DFT results

ordered RbNa0.5Li0.5Te (P4/nmm) by HSE06 hybrid DFT → computed Eg 2.9 eV
B2 Ir1 Lu1 Ni2 (Cmmm) by r2SCAN meta-GGA → ρ 12.16 g/cm³, E_coh 6.15 eV per atom, density of states at the Fermi level 0.39 per eV per atom
Cr1 F6 K1 Pd1 (R3) by r2SCAN meta-GGA → magnetic moment per atom 0.6 Bohr magnetons per atom
Al2 Lu1 Pt1 (Cmcm) by r2SCAN meta-GGA → mean atomic volume 18 Å³/atom